DFT results

According to PBE, Al6Ni5Co (space group P2/m) has an electronic DOS in a window of about ±0.4 eV centered on the Fermi energy of 0.500 states/eV per atom, a spin polarization around the Fermi energy of -1.87 % and a largest atomic spin magnetic moment of 0.344 μB. According to r2SCAN, RuCuAl4 (space group P21/m) (-3% uniaxial strain along [001]) has an electronic DOS in a window of about ±0.4 eV centered on the Fermi energy of 0.383 states/eV per atom. According to r2SCAN, Ta3CN2 (space group C2/m) (+0.5% uniaxial strain along [100]) has an electronic DOS in a window of about ±0.4 eV centered on the Fermi energy of 0.340 states/eV per atom, an E(ε) − E(0) of 0.291 meV/atom and an applied uniaxial stress (σ > 0 for tension) of 1.951 GPa. According to WC, Nb3CN2 (space group Pmmn) (-3% biaxial strain in the (001) plane) has an electronic DOS in a window of about ±0.4 eV centered on the Fermi energy of 0.443 states/eV per atom. At the vdW-DF-cx level, Mo3NbS6Se2 (space group Pm) (remark: doubtful) shows an electronic DOS in a window of about ±0.4 eV centered on the Fermi energy of 0.257 states/eV per atom. At the PBE level, MgCu2O3 (space group Pmmn) (-3% biaxial strain in the (001) plane) shows an electronic DOS in a window of about ±0.4 eV centered on the Fermi energy of 0.345 states/eV per atom. According to PW91, Pd (space group Fm-3m) (remark: doubtful: the average over energy may be far from the value at the Fermi level itself, and can even change the other way) has an electronic DOS in a window of about ±0.4 eV centered on the Fermi energy of 1.669 states/eV per atom. At the PBEsol level, Sb6AlP4As3 (space group R3m) shows an electronic DOS in a window of about ±0.4 eV centered on the Fermi energy of 0.178 states/eV per atom. At the PBEsol level, NiCoIr10Mg4B4 (space group P4/m) (-3.6% biaxial strain in the (001) plane) shows an electronic DOS in a window of about ±0.4 eV centered on the Fermi energy of 0.625 states/eV per atom, a spin polarization around the Fermi energy of -8.96 %, a largest atomic spin magnetic moment of 1.553 μB, an E(ε) − E(0) of 49.36 meV/atom and an avg. in-plane stress (+ = tension) of -18.01 GPa. At the optB88-vdW level, ZrNbSi2O8 (space group P-4m2) (remark: doubtful) shows an electronic DOS in a window of about ±0.4 eV centered on the Fermi energy of 0.224 states/eV per atom. At the PBE level, Mo3TiGe8 (space group Pm) (-3% uniaxial strain along [100]) shows an electronic DOS in a window of about ±0.4 eV centered on the Fermi energy of 0.371 states/eV per atom. At the PBEsol level, Ru7B3 (space group P63mc) (+2% biaxial strain in the (10-10) plane) shows an electronic DOS in a window of about ±0.4 eV centered on the Fermi energy of 0.900 states/eV per atom, an E(ε) − E(0) of 13.30 meV/atom and an avg. in-plane stress (+ = tension) of 9.351 GPa. According to PBEsol, MoV2Se6 (space group P42/mnm) has an electronic DOS in a window of about ±0.4 eV centered on the Fermi energy of 0.745 states/eV per atom, a spin polarization around the Fermi energy of 9.65 % and a largest atomic spin magnetic moment of 0.265 μB. According to PBEsol, CrTi4N3 (space group P63/mmc) (on the lattice of Ti4AlN3) has an electronic DOS in a window of about ±0.4 eV centered on the Fermi energy of 0.576 states/eV per atom, a spin polarization around the Fermi energy of 4.01 % and a largest atomic spin magnetic moment of 2.389 μB. At the LDA level, WTi2Hf3N6 (space group Pm) shows an electronic DOS in a window of about ±0.4 eV centered on the Fermi energy of 0.368 states/eV per atom. According to PBE, TaHfAl4C5 (space group R3m) has an electronic DOS in a window of about ±0.4 eV centered on the Fermi energy of 0.176 states/eV per atom. At the PBE level, NiCr2Se4 (space group Fd-3m) (+1.5% uniaxial strain along [001], other dimensions held) (remark: doubtful) shows an electronic DOS in a window of about ±0.4 eV centered on the Fermi energy of 0.559 states/eV per atom, a spin polarization around the Fermi energy of 57.85 %, a largest atomic spin magnetic moment of 2.803 μB, an E(ε) − E(0) of 1.265 meV/atom and an applied uniaxial stress (σ > 0 for tension) of 1.506 GPa. According to PBE+D3(BJ), AuSbAsCl (space group P3m1) (at 2 GPa) has an electronic DOS in a window of about ±0.4 eV centered on the Fermi energy of 0.425 states/eV per atom. At the LAK level, Zr2HfCN2 (space group C2) (+3.6% uniaxial strain along [010]) shows an electronic DOS in a window of about ±0.4 eV centered on the Fermi energy of 0.260 states/eV per atom. According to r2SCAN, RuTiSr2O6 (space group P4/mbm) has an electronic DOS in a window of about ±0.4 eV centered on the Fermi energy of 0.154 states/eV per atom, a spin polarization around the Fermi energy of -85.92 % and a largest atomic spin magnetic moment of 1.466 μB. According to PBE, HgCd5Te6 (space group C2/m) has an electronic DOS in a window of about ±0.4 eV centered on the Fermi energy of 0.213 states/eV per atom. According to PBEsol, Cu7Ag2NiPt2 (space group Pmmm) (at 12 GPa) (remark: doubtful: the average over energy may be far from the value at the Fermi level itself, and can even change the other way) has an electronic DOS in a window of about ±0.4 eV centered on the Fermi energy of 0.446 states/eV per atom. At the PBEsol level, MnBe2 (space group P63/mmc) shows an electronic DOS in a window of about ±0.4 eV centered on the Fermi energy of 0.636 states/eV per atom. At the r2SCAN level, Ru6Ta5Ti (space group P2/m) (at 6 GPa) shows an electronic DOS in a window of about ±0.4 eV centered on the Fermi energy of 0.551 states/eV per atom.